Simulation summary

r2SCAN run on InAsO4 (space group Cmcm, orthorhombic), substitutional Sn impurity at the In site (Sn_In), 1-in-8 replacement finished: energy of substitution = 1.48 eV